Simulation summary

| compound | symmetry | system | method | remark | result |
|---|---|---|---|---|---|
| clean (110)-oriented tungsten surface | - | one impact of a neutral 75 eV Ar atom, normal incidence, aimed 0.1 Å from the center of the widest gap in the top layer, impact parameters 1.57 and 1.73 Å to two top-layer W atoms, slab temperature 0 K, depth measured from the topmost host atom (negative above it) | r2SCAN molecular dynamics | one trajectory, not a mean | slab kinetic energy at 22.2 fs 2.10 eV; slab kinetic energy at 26.7 fs 5.77 eV; slab kinetic energy at 31.5 fs 16.71 eV; slab kinetic energy at 74.8 fs 38.90 eV; slab kinetic energy at 183.5 fs 21.43 eV; slab kinetic energy at 248.4 fs 21.94 eV |
| bond scission in Si<sub>3</sub>H<sub>8</sub>* to give SiH<sub>3</sub>SiH<sub>2</sub>* and SiH<sub>3</sub>* on Si-terminated NbSi<sub>2</sub>(10-12) with a pre-existing Br adlayer of 6.5 atoms per nm² | - | slab cell with a surface area of 1.53 nm² | rev-vdW-DF2 | this method missed its lab check on clean surfaces' barriers; the surface itself rearranges; the layer rearranges into a higher form than its reference, and a lower one may exist; only an estimate, as no saddle converged | E<sub>TS</sub> − E(gas-phase reactant) 1.70 eV |
| single H substituting for one O in amorphous In–Sn oxide of composition In:Sn = 1:1 | - | E<sub>F</sub> = E<sub>C</sub>, with ½O<sub>2</sub> and ½H<sub>2</sub> as reference states | r²SCAN | a learned potential made the glass; not checked against measurements | standard deviation of the site-dependent formation energy for the charge state q = +1 0.47 eV |
| bare GaN(10-10) surface | - | P atom (bonded to 3 H, and to Ga of the surface) of intact adsorbed PH3, areal coverage of 1.01 per square nanometer | PBEsol ΔSCF on r2SCAN+rVV10 geometries | its lab check passed, but had no case like this | P 2p3/2 binding energy (referenced to the vacuum level of the adsorbate-free surface, calibrated to one measured line) 136.73 eV |
| reaction HI* → H* + I* on Ir(111) precovered with 1.9 hfac per nm² | - | 1.61 nm² cell, hfac: hexafluoroacetylacetonate | harmonic transition-state theory on rev-vdW-DF2 | this method missed its lab check on clean surfaces' barriers; any barrier to entering the layer is left out; the saddle is mainly another motion than the bond's breaking | log10 of the unblocked reaction probability per gas-surface encounter at 300 °C (no blocking by the layer) 0.0 |
| β-gallium(III) oxide | C2/m, #12 | gallium–magnesium complex (Ga<sub>i</sub>–Mg<sub>Ga</sub>), Ga site (6 × O, 1.94–2.08 Å), q = 0 | r²SCAN | - | Bader effective charge of an individual Ga atom at a distance of 1.3 Å from the defect center 1.21 e; Bader effective charge of an individual O atom at a distance of 1.6 Å from the defect center -1.34 e; Bader effective charge of an individual O atom at a distance of 1.7 Å from the defect center -1.33 e; Bader effective charge of an individual O atom at a distance of 2.0 Å from the defect center -1.33 e; average net Bader charge of 3 oxygen atoms at a distance of 2.7 Å from the defect centre -1.36 e; Bader effective charge of an individual Ga atom at a distance of 2.8 Å from the defect center 1.41 e |
| an antiparallel bilayer of CdI2-type ZnBr2 on ZrSe2 in AbC AcB stacking | - | sites lettered from the bottom, anions in capitals, strained to a common lattice | rev-vdW-DF2 | not checked against measurements | vacuum-aligned VBM (upper-side vacuum) -5.594 eV; conduction band edge E<sub>c</sub> relative to the vacuum level on the upper side -5.210 eV |
| amorphous SiO<sub>2</sub> with 4.1 OH groups per square nanometer | - | reaction O-H* + O-VO(OiPr)2* → (O)2VO(OiPr)* + iPrOH (later ligand exchange; following O-H* + VO(OiPr)3 → O-VO(OiPr)2* + iPrOH; the grafted V is bonded to one O of the surface), in-plane supercell area 1.45 nm² | rev-vdW-DF2//r2SCAN+rVV10 | not checked against measurements; one patch of a glass that a learned potential made | ΔE<sub>rxn</sub> (separated products) 1.16 eV; surface reaction energy excluding product desorption 0.56 eV; desorption energy E<sub>des</sub> (gaseous product) 0.60 eV |
| bare (111)-oriented silver surface | - | ordered monolayer of the carboxylic acid C12H24O3 (R-COOH → RCOO* + ½ H2, R = 11-hydroxyundecyl), grafting density 5.56 molecules/nm², 2 per simulation cell | optB88-vdW on rev-vdW-DF2 geometries | not checked against measurements; noisy by about 0.05 eV | surface work function prior to functionalisation 4.79 eV |
| InF<sub>3</sub>(01-12) slab | - | ligand transfer F* + TiCl4 → Cl* + TiFCl3, which hands Cl to a top In atom (originally bonded to 6 F; already with 1 Cl in place of as many F), 1.17 nm² slab cell | RPBE//r2SCAN+rVV10 | not checked against measurements | binding energy of the reactant on the surface before reaction (negative if bound) 0.11 eV; reaction energy ΔE = E(separated products) − E(separated reactants) -0.07 eV |
| interstitial Y in amorphous Ta<sub>50</sub>Si<sub>20</sub>N<sub>30</sub> | - | largest interstitial voids as initial sites, relaxed, arithmetic mean over sites | RPBE on r2SCAN geometries | the same calculation in r2SCAN missed its lab check; a learned potential made the glass; other atoms move most in some hops; some hops don't start from their lowest state; an estimate, as the glass settled further at some sites; single hops understate the barrier to diffusion | solution energy at the easiest hop's saddle against bulk Y 1.66 eV |
| Mn diffusion along the coincidence interface of Cu(111) with two sheets of 2H-MoS2 | - | matched at 19:12 surface cells, rotated by 6.6°, MoS2 strained by -0.2% and -0.2% | r2SCAN+rVV10 | the same calculation in r2SCAN missed its lab check; an idealized interface | E<sub>a</sub> along [-101], with any defect formation energy included 1.29 eV; E<sub>a</sub> along [1-21], with any defect formation energy included 1.29 eV; minimum activation energy over directions, referenced to bulk diffusion -0.72 eV; segregation-corrected activation energy difference, Q<sub>gb</sub> + E<sub>seg</sub> − Q<sub>bulk</sub> (easiest direction) -0.77 eV |
| Hf | P63/mmc | In migration by the vacancy mechanism, on Hf's site, paired with a vacancy of Hf | PBEsol on r2SCAN geometries | the same calculation in r2SCAN missed its lab check on differences between solutes | activation energy for diffusion including vacancy formation, thermal equilibrium vacancies 3.24 eV; diffusion activation energy at constant vacancy concentration 0.89 eV |
| Te-substituted AlP (F-43m, 3.12% Te occupancy on the P site, 7.6×10²⁰ cm⁻³) | - | periodically doped with neutral impurities, r2SCAN cell parameters from before doping, excluding SOC | LAK on r2SCAN geometries | the same calculation in HSE06 missed its lab check | electron optical effective mass 0.441 mₑ; unscreened free-carrier plasma energy 1.54 eV |
| gaseous LaCl3(py) | - | name: trichloro(pyridine)lanthanum | binary-encounter-Bethe (BEB) theory on Hartree-Fock orbitals with an ωB97M-V threshold | not checked against measurements | maximum total electron-impact ionization cross section 25.8 Å²; electron kinetic energy at the ionisation cross-section peak (E<sub>peak</sub>) 72 eV |
| bixbyite In<sub>2</sub>O<sub>3</sub>(111) ALD starting surface with 3.4 bridging hydroxyls (OH) per nm² | - | reaction O-InMe2* + O3 → O-InMe(CH2-OOOH)* (oxidant's insertion; following O-H* + InMe3 → O-InMe2* + CH4; the grafted In is bonded to one O and one OH of the surface), in-plane supercell area 1.78 nm² | r2SCAN+rVV10 | - | d(C–O) at the TS (bond formed) 3.38 Å; d(H–O) at the TS (bond formed) 1.18 Å; d(C–H) at the TS (bond cleaved) 1.36 Å; lower bound on ν‡ (imaginary mode, absolute value) 921 1/cm |
| IGZO | P2/m, #10 | zinc–tungsten complex (ZnGa–WIn), Ga and Zn ordered in rows, charge 0, spin 1, on the In site with 6 O at a mean 2.19 Å, about Cs symmetry, nucleus: W with 6 O at 2.02 to 2.14 Å, part of the defect and with the most spin | r2SCAN on HSE06 geometries | transition-metal guests' couplings missed their lab check; sensitive to the k-mesh; rough, as it's sensitive to the k-mesh; the orbital term is left out, and may be large; the isotropic part lacks core polarization; in a test radical the isotropic part was over 25% off the all-electron value | axial hyperfine parameter b for ¹⁸³W (with A∥ = a + 2b) 13.8 MHz |
| silicon | - | selenium–aluminum complex (SeSi–AlSi), lowest-energy structure taken separately for each charge | HSE | - | variation in defect formation energy with Fermi level at the top of the valence band, charge state +1, isotropic volume change of -1.5% 86 meV; variation in defect formation energy with Fermi level at the top of the valence band, charge state +1, isotropic volume change of +1.5% -85 meV; change in defect formation energy at -2% biaxial strain in the (001) plane, most favorable orientation, charge state +1, Fermi level at the VBM 226 meV; change in defect formation energy at +2% biaxial strain in the (001) plane, most favorable orientation, charge state +1, Fermi level at the VBM 13 meV; ΔE<sub>form</sub> (-1% strain, uniaxial stress ∥ [110], q = +1, E<sub>F</sub> at VBM, most stable orientation) 101 meV; ΔE<sub>form</sub> (+1% strain, uniaxial stress ∥ [110], q = +1, E<sub>F</sub> at VBM, most stable orientation) 0 meV |
| N<sub>3</sub>Ta<sub>4</sub> | I4/mmm, #139 | indium incorporated on the tantalum sublattice (InTa), ordered-vacancy NaCl-type structure, most stable of the symmetry-inequivalent sites | r²SCAN | - | q<sub>Bader</sub>(In) 1.03 e; atomic magnetic moment of indium 0 Bohr magnetons; Ω<sub>rel</sub> 4.1 Å³; closest In-N contact 2.28 Å; closest In-Ta contact 2.81 Å |
| niobium monocarbide | Fm-3m, #225 | osmium incorporated on the niobium sublattice (OsNb) | r²SCAN | not checked against measurements | dissolution energy of Os with elemental bulk Os and Nb as reference states 3.81 eV |
| the gas-phase protolysis Ta(N(CH3)2)5 + N2H4 → Ta(N(CH3)2)4(NH2NH) + HN(CH3)2 | - | - | r2SCAN-D4//ωB97X-D3(BJ) | the same calculation in ωB97M-V missed its lab check on activation energies | ΔH‡(298 K) relative to separated reactants on the singlet surface 10.9 kJ mol⁻¹ |
| vacancy-compensated Sc-doped Pca2₁ HfO<sub>2</sub>, Sc on 6.25% of cation sites and vacancies on 1.56% of O sites | - | Hf<sub>30</sub>Sc<sub>2</sub>O<sub>63</sub> SQS (one configuration), (111) film strained biaxially by 0%, collective polarization reversal, anions crossing the cation planes, Pbcm-mediated | r2SCAN+rVV10 | not checked against measurements | activation barrier for ferroelectric switching 168.4 meV per formula unit; reaction energy of polarization switching, E<sub>final</sub> − E<sub>initial</sub>, without dopant rearrangement 1.8 meV per formula unit; ½ΔP on switching, c-axis component 67.5 μC cm⁻²; projection of the spontaneous electric polarisation onto the film normal 39.3 μC cm⁻² |
| amorphous In-Ga mixed oxide with a molar In-to-Ga ratio of 2:1 | - | O atom (bonded to 2 In and 1 Ga; 3.76 Å from the defect) at interstitial H (charge -1; as H on metal; nearest metals In at 1.9 Å, In at 1.9 Å, Ga at 2.3 Å, In at 3.2 Å and Ga at 3.3 Å) | r²SCAN | such values missed their lab check; a learned potential made the glass; usually not the lowest form at this charge | ¹⁷O NMR quadrupolar coupling parameter C_Q 4.26 MHz; electric-field-gradient (EFG) asymmetry η 0.34 |
| Cl diffusion along the coincidence interface of W(001) with TiN(001) | - | periodic interface cell with 8:9 surface cells, 45° between the lattices, TiN strain -0.2% × -0.2% | GGA-PBEsol | the same calculation in r2SCAN missed its lab check; an idealized interface; may depend on the cell's width | E<sub>a</sub> along [-100], with any defect formation energy included 2.72 eV; minimum activation energy over directions, referenced to bulk diffusion -1.30 eV; segregation-corrected activation energy difference, Q<sub>gb</sub> + E<sub>seg</sub> − Q<sub>bulk</sub> (easiest direction) -5.02 eV |